Computed values

Calculations on stannite Cu<sub>2</sub>CdGeTe<sub>4</sub> (at 1 GPa) with HSE06 yield a calculated direct gap E<sub>g</sub>,dir of 0.806 eV.
With revTPSS, we obtain for Ru<sub>2</sub>CO in R3m (remark: doubtful: the gap is so narrow that the bands may be crossed or inverted) a calculated direct gap E<sub>g</sub>,dir of 0.370 eV.
Calculations on Rb2NaTeH in P4/mmm with HSE06 yield a calculated direct gap E<sub>g</sub>,dir of 2.485 eV.
Calculations on chalcopyrite-type ZnGeP<sub>2</sub> with HISS+SOC yield a calculated direct gap E<sub>g</sub>,dir of 2.308 eV. As measured, ZnGeP2 (I-42d) has a smallest direct gap of 2.37 eV (chalcopyrite, 298 K).
With r²SCAN, we obtain for AlBAs2 in R3m (at 10 GPa) a calculated direct gap E<sub>g</sub>,dir of 1.052 eV.
With HSE06+D3(BJ), we obtain for Sn7GeAs8Se8 in P2 (at 1 GPa) a calculated direct gap E<sub>g</sub>,dir of 2.030 eV.
Calculations on Rb<sub>2</sub>AuI in R3m with HSE06 yield a calculated direct gap E<sub>g</sub>,dir of 3.523 eV.
With revPBE0, we obtain for MgZn<sub>2</sub>In<sub>2</sub>Se<sub>6</sub> in P1 (+1% biaxial strain in the (100) plane) a calculated direct gap E<sub>g</sub>,dir of 2.663 eV.
With HSE06, we obtain for Ge<sub>2</sub>Sn<sub>4</sub>Se<sub>5</sub>Te in P3m1 (-0.5% biaxial strain in the (11-20) plane) a calculated direct gap E<sub>g</sub>,dir of 0.483 eV.
With HSE06, we obtain for wolframite InNbO<sub>4</sub> a calculated direct gap E<sub>g</sub>,dir of 5.025 eV.
With HSE06, we obtain for RbBaHgSb in F-43m (on the lattice of KBaHgSb) a calculated direct gap E<sub>g</sub>,dir of 1.606 eV.
Calculations on MgScGaO4 in Imma with evGW0@r2SCAN yield a calculated direct gap E<sub>g</sub>,dir of 5.774 eV.
Calculations on CaSn2Br6 in R-3m with r²SCAN yield a calculated direct gap E<sub>g</sub>,dir of 2.505 eV.
Calculations on CsMg<sub>2</sub>Cd<sub>2</sub>As<sub>3</sub> in Pmmm (on the lattice of CsMg2Zn2As3) with HSE06 yield a calculated direct gap E<sub>g</sub>,dir of 1.194 eV.
With SCAN, we obtain for SiZr<sub>2</sub>TiO<sub>8</sub> in Cmm2 a calculated direct gap E<sub>g</sub>,dir of 2.688 eV.
Calculations on B<sub>4</sub>PAsSb<sub>2</sub> in Amm2 with GGA-PBEsol yield a calculated direct gap E<sub>g</sub>,dir of 0.691 eV.